DFT results

HISS predicts that F on O's site in amorphous In-Ga-Zn oxide (In:Ga:Zn = 4:2:3) (at an O site originally bonded to Ga at 1.80 Å, Zn at 1.89 Å, In at 2.14 Å) (remark: a learned potential made the glass; not checked against measurements; one site in one model) has a V_O filling energy per ½F<sub>2</sub> (charge 0 vacant, +1 occupied, ε<sub>F</sub> at the CBM, negative if energy is released) of -4.24 eV and a V_O filling energy per ½F<sub>2</sub> (charge +2 vacant, +1 occupied, ε<sub>F</sub> at the CBM, negative if energy is released) of -5.16 eV. HISS gives the F dopant at the O site of amorphous In-Zn-O with cation ratio In:Zn = 1:2 (O site, first coordination shell in the undefected structure: 3 Zn at 1.86, 1.90, 1.90 Å) (remark: a learned potential made the glass; not checked against measurements; one site in one model) a V_O filling energy per ½F<sub>2</sub> (charge 0 vacant, +1 occupied, ε<sub>F</sub> at the CBM, negative if energy is released) of -4.35 eV and a V_O filling energy per ½F<sub>2</sub> (charge +2 vacant, +1 occupied, ε<sub>F</sub> at the CBM, negative if energy is released) of -5.41 eV. HISS gives Cl on O's site in amorphous InGaZnO4 (cooled at 270 K/ps) (at an O site originally bonded to Zn at 1.87 Å, Zn at 1.98 Å, In at 2.08 Å, In at 2.22 Å) (remark: a learned potential made the glass; not checked against measurements; one site in one model; includes a lasting rearrangement of the glass) a V_O filling energy per ½Cl<sub>2</sub> (charge 0 vacant, +1 occupied, ε<sub>F</sub> at the CBM, negative if energy is released) of -2.20 eV and a V_O filling energy per ½Cl<sub>2</sub> (charge +2 vacant, +1 occupied, ε<sub>F</sub> at the CBM, negative if energy is released) of -3.68 eV. r2SCAN predicts that the F dopant at the O site of amorphous Ga-Zn-O with cation ratio Ga:Zn = 1:2 (O site with d(O–Ga) = 1.89 Å and d(O–Zn) = 1.96, 2.01, 2.02 Å in the defect-free cell) (remark: a learned potential made the glass; not checked against measurements; one site in one model) has a V_O filling energy per ½F<sub>2</sub> (charge 0 vacant, +1 occupied, ε<sub>F</sub> at the CBM, negative if energy is released) of -4.75 eV and a V_O filling energy per ½F<sub>2</sub> (charge +2 vacant, +1 occupied, ε<sub>F</sub> at the CBM, negative if energy is released) of -4.70 eV. r2SCAN gives the F dopant at the O site of amorphous Ga-Zn-O with cation ratio Ga:Zn = 1:5 (3-fold O site, pre-defect distances 1.80/1.82 Å to Ga and 1.96 Å to Zn) (remark: a learned potential made the glass; not checked against measurements; one site in one model; a lower form of another sort isn't counted) a V_O filling energy per ½F<sub>2</sub> (charge 0 vacant, +1 occupied, ε<sub>F</sub> at the CBM, negative if energy is released) of -3.77 eV and a V_O filling energy per ½F<sub>2</sub> (charge +2 vacant, +1 occupied, ε<sub>F</sub> at the CBM, negative if energy is released) of -4.75 eV. HSE06 gives Cl on O's site in amorphous In-Ga-Zn oxide (In:Ga:Zn = 1:1:4) (at an O site originally bonded to Zn at 1.97 Å, Zn at 1.97 Å, In at 2.08 Å, In at 2.48 Å) (remark: a learned potential made the glass; not checked against measurements; one site in one model; includes a lasting rearrangement of the glass) a V_O filling energy per ½Cl<sub>2</sub> (charge 0 vacant, +1 occupied, ε<sub>F</sub> at the CBM, negative if energy is released) of -1.76 eV and a V_O filling energy per ½Cl<sub>2</sub> (charge +2 vacant, +1 occupied, ε<sub>F</sub> at the CBM, negative if energy is released) of -2.09 eV. HISS gives F on O's site in amorphous In-Ga-Zn oxide (In:Ga:Zn = 1:3:2) (at an O site originally bonded to Ga at 1.85 Å, Ga at 1.87 Å, Ga at 1.89 Å) (remark: a learned potential made the glass; not checked against measurements; one site in one model) a V_O filling energy per ½F<sub>2</sub> (charge 0 vacant, +1 occupied, ε<sub>F</sub> at the CBM, negative if energy is released) of -3.20 eV and a V_O filling energy per ½F<sub>2</sub> (charge +2 vacant, +1 occupied, ε<sub>F</sub> at the CBM, negative if energy is released) of -3.47 eV. r2SCAN predicts that substitutional Cl at the O site in a-InGaZnO with In:Ga:Zn = 3:1:1 (averaged over sites) (remark: a learned potential made the glass; not checked against measurements) has a V_O filling energy per ½Cl<sub>2</sub> (charge 0 vacant, +1 occupied, ε<sub>F</sub> at the CBM, negative if energy is released) of -2.38 eV and a V_O filling energy per ½Cl<sub>2</sub> (charge +2 vacant, +1 occupied, ε<sub>F</sub> at the CBM, negative if energy is released) of -1.64 eV. DD-PBE0 predicts that the F dopant at the O site of amorphous In-Ga-O with cation ratio In:Ga = 3:1 (3-fold O site, pre-defect distances 1.81/1.99 Å to Ga and 2.10 Å to In) (remark: a learned potential made the glass; not checked against measurements; one site in one model) has a V_O filling energy per ½F<sub>2</sub> (charge 0 vacant, +1 occupied, ε<sub>F</sub> at the CBM, negative if energy is released) of -4.04 eV and a V_O filling energy per ½F<sub>2</sub> (charge +2 vacant, +1 occupied, ε<sub>F</sub> at the CBM, negative if energy is released) of -4.26 eV. HISS predicts that N on O's site in amorphous In-Ga-Zn oxide (In:Ga:Zn = 3:2:1) (mean over sites) (remark: a learned potential made the glass; not checked against measurements, and a related check on crystals missed) has a V_O filling energy per ½N<sub>2</sub> (charge 0 vacant, -1 occupied, ε<sub>F</sub> at the CBM, negative if energy is released) of -0.47 eV and a V_O filling energy per ½N<sub>2</sub> (charge +2 vacant, -1 occupied, ε<sub>F</sub> at the CBM, negative if energy is released) of -0.95 eV. HISS gives the F dopant at the O site of amorphous In-Ga-O with cation ratio In:Ga = 1:2 (at an O site originally bonded to Ga at 1.79 Å, Ga at 1.83 Å) (remark: a learned potential made the glass; not checked against measurements; one site in one model) a V_O filling energy per ½F<sub>2</sub> (charge 0 vacant, +1 occupied, ε<sub>F</sub> at the CBM, negative if energy is released) of -3.37 eV and a V_O filling energy per ½F<sub>2</sub> (charge +2 vacant, +1 occupied, ε<sub>F</sub> at the CBM, negative if energy is released) of -6.65 eV. DD-PBE0 gives the Cl dopant at the O site of amorphous In-Ga-O with cation ratio In:Ga = 1:1 (O site, first coordination shell in the undefected structure: 3 Ga at 1.85, 1.88, 2.04 Å) (remark: a learned potential made the glass; not checked against measurements; one site in one model) a V_O filling energy per ½Cl<sub>2</sub> (charge 0 vacant, +1 occupied, ε<sub>F</sub> at the CBM, negative if energy is released) of -1.48 eV and a V_O filling energy per ½Cl<sub>2</sub> (charge +2 vacant, +1 occupied, ε<sub>F</sub> at the CBM, negative if energy is released) of -2.05 eV. DD-PBE0 predicts that the N dopant at the O site of amorphous In-Ga-O with cation ratio In:Ga = 2:1 (3-fold O site, pre-defect distances 1.92/1.94 Å to Ga and 2.06 Å to In) (remark: a learned potential made the glass; not checked against measurements, and a related check on crystals missed; one site in one model) has a V_O filling energy per ½N<sub>2</sub> (charge 0 vacant, -1 occupied, ε<sub>F</sub> at the CBM, negative if energy is released) of 0.95 eV and a V_O filling energy per ½N<sub>2</sub> (charge +2 vacant, -1 occupied, ε<sub>F</sub> at the CBM, negative if energy is released) of 1.25 eV. HISS predicts that substitutional Cl at the O site in a-InGaZnO with In:Ga:Zn = 5:1:3 (O site with Zn–O = 1.99 Å and In–O = 2.05, 2.09 Å before defect formation) (remark: a learned potential made the glass; not checked against measurements; one site in one model) has a V_O filling energy per ½Cl<sub>2</sub> (charge 0 vacant, +1 occupied, ε<sub>F</sub> at the CBM, negative if energy is released) of -1.81 eV and a V_O filling energy per ½Cl<sub>2</sub> (charge +2 vacant, +1 occupied, ε<sub>F</sub> at the CBM, negative if energy is released) of -2.65 eV. r2SCAN gives F on O's site in amorphous In-Zn oxide (In:Zn = 5:1) (at an O site originally bonded to In at 2.08 Å, In at 2.13 Å, In at 2.17 Å, In at 2.27 Å) (remark: a learned potential made the glass; not checked against measurements; one site in one model; includes a lasting rearrangement of the glass) a V_O filling energy per ½F<sub>2</sub> (charge 0 vacant, +1 occupied, ε<sub>F</sub> at the CBM, negative if energy is released) of -5.18 eV and a V_O filling energy per ½F<sub>2</sub> (charge +2 vacant, +1 occupied, ε<sub>F</sub> at the CBM, negative if energy is released) of -4.10 eV. DD-PBE0 gives substitutional F at the O site in a-InGaZnO with In:Ga:Zn = 1:2:1 (3-fold O site, pre-defect distances 1.85/1.86 Å to Ga and 2.22 Å to In) (remark: a learned potential made the glass; not checked against measurements; one site in one model) a V_O filling energy per ½F<sub>2</sub> (charge 0 vacant, +1 occupied, ε<sub>F</sub> at the CBM, negative if energy is released) of -4.44 eV and a V_O filling energy per ½F<sub>2</sub> (charge +2 vacant, +1 occupied, ε<sub>F</sub> at the CBM, negative if energy is released) of -4.60 eV. DD-PBE0 gives substitutional Cl at the O site in a-InGaZnO with In:Ga:Zn = 5:1:6 (averaged over sites) (remark: a learned potential made the glass; not checked against measurements) a V_O filling energy per ½Cl<sub>2</sub> (charge 0 vacant, +1 occupied, ε<sub>F</sub> at the CBM, negative if energy is released) of -1.42 eV and a V_O filling energy per ½Cl<sub>2</sub> (charge +2 vacant, +1 occupied, ε<sub>F</sub> at the CBM, negative if energy is released) of -1.84 eV. HSE06 predicts that the F dopant at the O site of amorphous In-Zn-O with cation ratio In:Zn = 1:1 (O site with Zn–O bonds of 1.96 and 2.22 Å and In–O bonds of 2.09 and 2.14 Å before substitution) (remark: a learned potential made the glass; not checked against measurements; one site in one model) has a V_O filling energy per ½F<sub>2</sub> (charge 0 vacant, +1 occupied, ε<sub>F</sub> at the CBM, negative if energy is released) of -4.82 eV and a V_O filling energy per ½F<sub>2</sub> (charge +2 vacant, +1 occupied, ε<sub>F</sub> at the CBM, negative if energy is released) of -4.05 eV. DD-PBE0 gives F on O's site in amorphous In-Ga-Zn oxide (In:Ga:Zn = 2:1:2) (at an O site originally bonded to Zn at 2.03 Å, Zn at 2.08 Å, In at 2.11 Å, In at 2.25 Å) (remark: a learned potential made the glass; not checked against measurements; one site in one model; includes a lasting rearrangement of the glass) a V_O filling energy per ½F<sub>2</sub> (charge 0 vacant, +1 occupied, ε<sub>F</sub> at the CBM, negative if energy is released) of -4.21 eV and a V_O filling energy per ½F<sub>2</sub> (charge +2 vacant, +1 occupied, ε<sub>F</sub> at the CBM, negative if energy is released) of -4.23 eV. HSE06 (relaxed in HSE06) gives substitutional F at the O site in a-InGaZnO with In:Ga:Zn = 1:1:2 (3-fold O site, pre-defect distances 1.84/1.88 Å to Ga and 1.97 Å to Zn) (remark: a learned potential made the glass; not checked against measurements; one site in one model; includes a lasting rearrangement of the glass) a V_O filling energy per ½F<sub>2</sub> (charge 0 vacant, +1 occupied, ε<sub>F</sub> at the CBM, negative if energy is released) of -4.61 eV and a V_O filling energy per ½F<sub>2</sub> (charge +2 vacant, +1 occupied, ε<sub>F</sub> at the CBM, negative if energy is released) of -3.90 eV. HSE06 gives the F dopant at the O site of amorphous In-Zn-O with cation ratio In:Zn = 1:3 (on a fourfold-coordinated O site with Zn (1.93, 2.02, 2.03 Å) and In (2.11 Å) neighbors in the pristine host) (remark: a learned potential made the glass; not checked against measurements; one site in one model) a V_O filling energy per ½F<sub>2</sub> (charge 0 vacant, +1 occupied, ε<sub>F</sub> at the CBM, negative if energy is released) of -4.03 eV and a V_O filling energy per ½F<sub>2</sub> (charge +2 vacant, +1 occupied, ε<sub>F</sub> at the CBM, negative if energy is released) of -4.31 eV. HSE06 gives N on O's site in amorphous Ga-Zn oxide (Ga:Zn = 1:1) (at an O site originally bonded to Ga at 1.89 Å, Zn at 1.94 Å, Zn at 1.97 Å, Zn at 2.05 Å) (remark: a learned potential made the glass; not checked against measurements, and a related check on crystals missed; one site in one model) a V_O filling energy per ½N<sub>2</sub> (charge 0 vacant, -1 occupied, ε<sub>F</sub> at the CBM, negative if energy is released) of -0.59 eV and a V_O filling energy per ½N<sub>2</sub> (charge +2 vacant, -1 occupied, ε<sub>F</sub> at the CBM, negative if energy is released) of -2.46 eV. r2SCAN predicts that the N dopant at the O site of amorphous In-Ga-O with cation ratio In:Ga = 1:5 (O site, first coordination shell in the undefected structure: 3 Ga at 1.87, 1.91, 1.92 Å) (remark: a learned potential made the glass; not checked against measurements, and a related check on crystals missed; one site in one model) has a V_O filling energy per ½N<sub>2</sub> (charge 0 vacant, -1 occupied, ε<sub>F</sub> at the CBM, negative if energy is released) of -0.10 eV and a V_O filling energy per ½N<sub>2</sub> (charge +2 vacant, -1 occupied, ε<sub>F</sub> at the CBM, negative if energy is released) of 0.59 eV. HISS gives the N dopant at the O site of amorphous In-Zn-O with cation ratio In:Zn = 1:5 (O site, first-shell Zn at 1.93, 1.99, 2.04 and 2.07 Å in the undefected cell) (remark: a learned potential made the glass; not checked against measurements, and a related check on crystals missed; one site in one model) a V_O filling energy per ½N<sub>2</sub> (charge 0 vacant, -1 occupied, ε<sub>F</sub> at the CBM, negative if energy is released) of 0.34 eV and a V_O filling energy per ½N<sub>2</sub> (charge +2 vacant, -1 occupied, ε<sub>F</sub> at the CBM, negative if energy is released) of 0.75 eV. DD-PBE0 predicts that the N dopant at the O site of amorphous In-Zn-O with cation ratio In:Zn = 2:1 (O site, first-shell In at 2.07, 2.15, 2.23 and 2.52 Å in the undefected cell) (remark: a learned potential made the glass; not checked against measurements, and a related check on crystals missed; one site in one model) has a V_O filling energy per ½N<sub>2</sub> (charge 0 vacant, -1 occupied, ε<sub>F</sub> at the CBM, negative if energy is released) of 1.23 eV and a V_O filling energy per ½N<sub>2</sub> (charge +2 vacant, -1 occupied, ε<sub>F</sub> at the CBM, negative if energy is released) of 0.38 eV. HSE06 predicts that N_O in a-Ga<sub>2</sub>O<sub>3</sub> (O site, first coordination shell in the undefected structure: 3 Ga at 1.83, 1.90, 1.93 Å) (remark: a learned potential made the glass; not checked against measurements, and a related check on crystals missed; one site in one model) has a V_O filling energy per ½N<sub>2</sub> (charge 0 vacant, -1 occupied, ε<sub>F</sub> at the CBM, negative if energy is released) of -0.98 eV and a V_O filling energy per ½N<sub>2</sub> (charge +2 vacant, -1 occupied, ε<sub>F</sub> at the CBM, negative if energy is released) of -3.00 eV. HISS predicts that N_O in a-In<sub>2</sub>O<sub>3</sub> (averaged over sites) (remark: a learned potential made the glass; not checked against measurements, and a related check on crystals missed; the sites that gave a value needn't be typical) has a V_O filling energy per ½N<sub>2</sub> (charge 0 vacant, -1 occupied, ε<sub>F</sub> at the CBM, negative if energy is released) of 0.47 eV and a V_O filling energy per ½N<sub>2</sub> (charge +2 vacant, -1 occupied, ε<sub>F</sub> at the CBM, negative if energy is released) of 0.94 eV. DD-PBE0 gives substitutional F at the O site in a-InGaZnO with In:Ga:Zn = 2:1:3 (first coordination shell of the O site before defect formation: Ga 1.86 Å, Zn 1.99 Å, Zn 2.07 Å, In 2.24 Å) (remark: a learned potential made the glass; not checked against measurements; one site in one model) a V_O filling energy per ½F<sub>2</sub> (charge 0 vacant, +1 occupied, ε<sub>F</sub> at the CBM, negative if energy is released) of -3.13 eV. HSE06 predicts that substitutional F at the O site in a-InGaZnO with In:Ga:Zn = 2:1:1 (O site with d(O–Zn) = 1.94 Å and d(O–In) = 2.12, 2.14, 2.19 Å in the defect-free cell) (remark: a learned potential made the glass; not checked against measurements; one site in one model) has a V_O filling energy per ½F<sub>2</sub> (charge 0 vacant, +1 occupied, ε<sub>F</sub> at the CBM, negative if energy is released) of -4.27 eV and a V_O filling energy per ½F<sub>2</sub> (charge +2 vacant, +1 occupied, ε<sub>F</sub> at the CBM, negative if energy is released) of -4.55 eV. HISS predicts that the N dopant at the O site of amorphous Ga-Zn-O with cation ratio Ga:Zn = 5:1 (O site, first coordination shell in the undefected structure: 3 Ga at 1.84, 1.92, 1.96 Å) (remark: a learned potential made the glass; not checked against measurements, and a related check on crystals missed; one site in one model) has a V_O filling energy per ½N<sub>2</sub> (charge 0 vacant, -1 occupied, ε<sub>F</sub> at the CBM, negative if energy is released) of -1.60 eV and a V_O filling energy per ½N<sub>2</sub> (charge +2 vacant, -1 occupied, ε<sub>F</sub> at the CBM, negative if energy is released) of -2.58 eV. HSE06 predicts that substitutional Cl at the O site in a-InGaZnO with In:Ga:Zn = 10:1:1 (O site, original bond lengths 1.97 Å (Zn), 2.13 Å (In), 2.15 Å (Ga), 2.21 Å (In)) (remark: a learned potential made the glass; not checked against measurements; one site in one model) has a V_O filling energy per ½Cl<sub>2</sub> (charge +2 vacant, +1 occupied, ε<sub>F</sub> at the CBM, negative if energy is released) of -1.35 eV. HSE06 (relaxed in HSE06) gives F on O's site in amorphous In-Ga-Zn oxide (In:Ga:Zn = 1:4:1) (at an O site originally bonded to Ga at 1.83 Å, Ga at 1.87 Å, In at 2.25 Å) (remark: a learned potential made the glass; not checked against measurements; one site in one model) a V_O filling energy per ½F<sub>2</sub> (charge 0 vacant, +1 occupied, ε<sub>F</sub> at the CBM, negative if energy is released) of -4.19 eV and a V_O filling energy per ½F<sub>2</sub> (charge +2 vacant, +1 occupied, ε<sub>F</sub> at the CBM, negative if energy is released) of -5.12 eV.